DFT results

GGA-PBEsol run on BaCuBi(11-20) [P-6m2], 11.6 Å slab finished: surface energy γ = 0.69 J m⁻²
SCC-DFTB (tight binding) run on 4H-Ag(11-20), 8.6 Å slab finished: surface energy γ = 1.21 J m⁻²; vs observed: Ag (Fm-3m): mean surface energy = 1.14 J/m² (crystal-vapor)